r2SCAN gives a substitutional nitrogen impurity at the oxygen site complexed with a substitutional silicon impurity at the yttrium site (NO–SiY) in cubic yttria (charge +1, C1 symmetry, atom: the defect's Si, with 3 O and 1 N as neighbours) a single-atom spring constant k_max along the stiffest direction with all other atoms clamped of 35.0 eV/Å², an on-site force constant along the intermediate principal axis (all other atoms fixed) of 32.0 eV/Å² and a self-force constant along the softest principal axis with the rest of the lattice frozen of 29.1 eV/Å².

RPBE on r²SCAN+rVV10 geometries gives an MFM capacitor at V = 0 (film: Pca21 Hf₀.₅Zr₀.₅O₂ (111), both electrodes: Ru (0001)) (6 cation planes thick, ordered alloy, hcp Ru strained to fit the film, abrupt single-domain model, polarization counted from cubic fluorite, with Al in place of the metal of the electrode's first plane at its top interface) (remark: not checked against measurements) a change in mean electron barrier of both interfaces on polarization reversal (Pup − P_down) of -0.04 eV and an energy difference between polarization states (up minus down) of 0.27 J m⁻².

rev-vdW-DF2 predicts that adsorbed cyclic C(CC)CHCHCHCH on the RuAl(110) surface exposing both Al and Ru has a net QTAIM charge on the adsorbate of -1.52 e, an adsorption-induced work function change at a coverage of one adsorbate per 1.01 nm² of -0.42 eV and an upper end of the adsorbate's harmonic vibrational spectrum of 3100 1/cm.

r²SCAN-D4/SMD//B3LYP-D4 gives the aqueous cleavage of the Si-H bond of Si(OSiH3)(SiH3)2-H (a cluster model of silicon's native oxide) by HF2⁻ (3 further explicit waters, etchant at 1 mol/L, associative path) (remark: this method missed its lab check; the change with temperature is unreliable) a log10 of the Eyring rate constant per bond (s⁻¹) at 80 °C and 1 M etchant of 3.5.

PBEsol predicts that the band of the C-H stretch of CH2 bonded to two C (the lower in wavenumber of 2 such; one mode per cell) at the reacting site after the step Ru(chd)(CO)3 → Ru(chd)(CO)2* + CO (chd = 1,3-cyclohexadiene) on (0001) surface of β-Si₃N₄ bearing 6.0 NH₂ and 6.0 NH per square nanometer (1.5 nm² per periodic cell) (remark: such values missed their lab check in r2SCAN+rVV10; the product may have lower forms) has a ν̃_harm of 2895 1/cm.

r2SCAN gives a Zn atom (bonded to 4 O; 3.99 Å from the defect) at an O vacancy (charge 0; the missing O was bonded to 3 Zn; nearest metals Zn at 1.6 Å, Zn at 1.7 Å, Zn at 2.1 Å, Zn at 3.0 Å and Zn at 3.0 Å) in amorphous In-Ga-Zn-O (In:Ga:Zn = 1:1:4) (remark: not checked against measurements; a learned potential made the glass; with the core hole its sign may differ) an initial-state Zn 1s core-level binding energy shift relative to the Zn average in the defect-free film of -0.17 eV and an initial-state chemical shift of the Zn 1s XPS binding energy from the same atom's defect-free value of -0.03 eV.

spin-polarized r²SCAN+rVV10 on geometries relaxed without spin gives a shorted capacitor of polar (Pca21) Hf0.5Zr0.5O2 (001) between Ti-ended TiN(111) electrodes (8 cation planes thick, ordered alloy, rock-salt TiN strained to fit the film, abrupt single-domain model, polarization counted from cubic fluorite, with 1/2 F added for each outermost cation at its top interface, at the bottom electrode) (remark: the same calculation in r2SCAN+rVV10 missed its lab check; sensitive to spin; includes any change in the interface's bonding) an n-type Schottky barrier for P away from the electrode relative to P toward it of 0.48 eV.

RPBE on r²SCAN geometries predicts that manganese diffusing by the vacancy mechanism in TiSi (titanium monosilicide) [Pnma, orthorhombic] (substituting for Ti, with an Ti vacancy partner, cell setting b < c < a) (remark: the same calculation in r2SCAN missed its lab check) has a diffusion activation energy at constant vacancy concentration of 2.74 eV.

harmonic transition-state theory on rev-vdW-DF2 predicts that N₂H₄* dissociation to 2 NH₂* on the Mo(110) surface covered with 4.5 N(CH₃)₂ per nm² (slab cell with a surface area of 1.12 nm²) (remark: this method missed its lab check on clean surfaces' barriers; the layer rearranges into a higher form than its reference, and a lower one may exist; the barrier may be too high, as the path starts above the reactants' lowest state) has a log10 of the forward rate coefficient in s⁻¹ at 200 °C of 4.3, a log10 of the forward rate coefficient in s⁻¹ at 300 °C of 5.7, a log10 of the forward rate coefficient in s⁻¹ at 400 °C of 6.7 and a log10 kb (s⁻¹ per site, unit coverages) at 300 °C of -19.5.

rev-vdW-DF2 predicts that atomic H adsorbed on Ru(0001) precovered with 1.9 hfac per nm² (1.59 nm² cell, hfac: hexafluoroacetylacetonate) (remark: this method missed its lab check on clean surfaces; the clean surface's cell may differ in width) has an adsorption energy relative to that on the clean surface (positive = destabilized) of -0.08 eV.

r²SCAN+rVV10 predicts that an isolated Pt adatom on Cu(110) under 3% biaxial tensile strain has a nearest-neighbor Cu distance at the saddle point of the minimum-barrier hop of 2.39 Å, a hTS of the easiest hop (zero at the clean surface's outermost atom) of 1.13 Å, a Bader charge in the transition state (TS) of the easiest hop of -0.59 e and a magnitude of the adatom's Hirshfeld spin moment at the transition state of the lowest-barrier hop of 0.00 μB.

PBEsol predicts that wurtzite GaN with 8.33% In on the cation sublattice ((0001) film with εxx = εyy = +1% in the film plane, one Ga₄₄In₄N₄₈ SQS supercell, all dipoles reversed together via the layered hexagonal structure) (remark: the same calculation in r2SCAN+rVV10 missed its lab check; real films switch at far lower fields) has an intrinsic coercive field for forward switching, from the steepest slope of the energy path of 39.8 MV/cm and an Ec (intrinsic, max. path slope, backward) of 39.8 MV/cm.

rev-vdW-DF2 predicts that SiH2I adsorbed on Si-terminated IrSi(011) (axes b < a < c) precovered with 5.1 F per nm² (1.57 nm² cell) (remark: this method missed its lab check on clean surfaces; a bond is so stretched that an adsorbate may be little more than its pieces; an adsorbed state may be short-lived) has a formation energy relative to SiH₄(g), HI(g) and H₂(g) of -2.86 eV.

r2SCAN gives an O atom (bonded to 1 In, 1 Ga and 2 Zn; 2.45 Å from the defect) at interstitial H (charge +1; as a hydroxyl; nearest metals In at 2.6 Å, In at 2.6 Å, In at 2.6 Å, Zn at 2.7 Å and Zn at 3.0 Å) in amorphous InGaZnO4 (cooled at 3 K/ps) (remark: such values missed their lab check; a learned potential made the glass) a ¹⁷O C_Q of 4.45 MHz and an asymmetry parameter of the nuclear quadrupole interaction of 0.35.

ωB97M-V/C-PCM//B3LYP-D4 predicts that the aqueous reaction S(O)2(OH)(OOH) + H16OSi10 (SMILES O[SiH]1[SiH]2[SiH2][SiH]3[SiH2][SiH]([SiH2]2)[SiH2][SiH]1[SiH2]3) → H2SO4 + H16O2Si10 (SMILES O[SiH]1O[SiH]2[SiH2][SiH]3[SiH2][SiH]([SiH2]2)[SiH2][SiH]1[SiH2]3) (1 M undissociated species in pure water, implicit solvent only) (remark: checked against only a few measurements) has a ΔG at 25 °C of -522.6 kJ mol⁻¹.

binary-encounter-Bethe (BEB) theory on G0W0 levels//ωB97X-D3(BJ) predicts that gaseous PH2(iPr) (name: isopropylphosphine) (remark: not checked against measurements) has an electron-impact TICS at 10 eV of 0.0965 Å², an electron-impact TICS at 12 eV of 0.547 Å², an electron-impact TICS at 15 eV of 2.03 Å², an electron-impact TICS at 20 eV of 5.24 Å², an electron-impact TICS at 30 eV of 9.76 Å² and an electron-impact TICS at 50 eV of 13.1 Å².